First-principles data

Solute Ir atoms in platinum dialuminide (Fm-3m, cubic) (chemical-potential range limited by precipitation of the pure elements or by vacancies forming spontaneously, without other compounds as competing phases) was studied in RPBE on r²SCAN geometries (remark: the same calculation in r2SCAN missed its lab check), where its equilibrium activation energy for diffusion by the Al vacancy mechanism, relative to its most stable site (Pt-rich limit) equals 1.92 eV and its equilibrium activation energy for diffusion by the Al vacancy mechanism, relative to its most stable site (Al-rich limit) equals 6.94 eV.